Calculated properties

Task: estimate the r2SCAN+rVV10 result for the reaction Si-C + H2O → Si-OH + H-C of one molecule with one Si-C bond in hydrogenated amorphous SiCN with 21 atomic percent hydrogen (simulated as Si46N32C26H28) (at one 1.92 Å bond picked as typical, with the attacked Si bonded to 1 H, 1 N and 2 C, and the leaving C to 4 Si at angles of 97°, 111° and 119° to the bond, in the product) (remark: the glass is a bond-switching model).
Answer: net atomic charge on the attacked Si (Bader) 2.97 e, Bader effective charge of the departing C atom -2.20 e, Bader charge on the O atom of the molecule -1.52 e and QTAIM charge of the transferred H atom 0.12 e

Q: What does r2SCAN+rVV10 give for the reaction Si-CH3 + HCl → Si-Cl + CH4 of one molecule with one Si-CH3 bond in amorphous carbon-doped silicon oxide (SiCOH) with a methyl/Si molar ratio of two thirds (represented by Si27C18O45H54) (at one 1.85 Å bond picked for a low product, with the attacked Si bonded to 3 O and 1 C, and the leaving C to 3 H and 1 Si at angles of 111°, 111° and 111° to the bond, at the transition state) (remark: the glass is a bond-switching model)?
A: The net atomic charge on the attacked Si (Bader) is 3.16 e, the Bader effective charge of the departing C atom is -0.29 e, the Bader charge on the Cl atom of the molecule is -0.72 e and the QTAIM charge of the transferred H atom is 0.02 e.

Task: estimate the r2SCAN+rVV10 result for the reaction Si-O + HF → Si-F + H-O of one molecule with one Si-O bond in H-containing amorphous SiOCN (11 at.% H, simulated as Si40O40N18C10H14) (at one 1.65 Å bond picked for a low transition state, with the attacked Si bonded to 1 O, 2 N and 1 C, and the leaving O to 2 Si at an angle of 121° to the bond, in the product) (remark: the glass is a bond-switching model).
Answer: net atomic charge on the attacked Si (Bader) 3.04 e, Bader effective charge of the departing O atom -1.46 e, Bader charge on the F atom of the molecule -0.86 e and QTAIM charge of the transferred H atom 0.67 e

Task: estimate the r2SCAN+rVV10 result for the reaction Si-H + CH3OH → Si-OCH3 + H2 of one molecule with one Si-H bond in Si44N62H26 model of a-SiN:H with 20% hydrogen content (at one 1.47 Å bond picked as typical, with the attacked Si bonded to H at 1.47, N at 1.69, N at 1.70 and N at 1.71 Å, and the leaving H to 1 Si, at the transition state) (remark: the glass is a bond-switching model).
Answer: net atomic charge on the attacked Si (Bader) 3.07 e, Bader effective charge of the departing H atom -0.50 e, Bader charge on the O atom of the molecule -1.27 e and QTAIM charge of the transferred H atom 0.41 e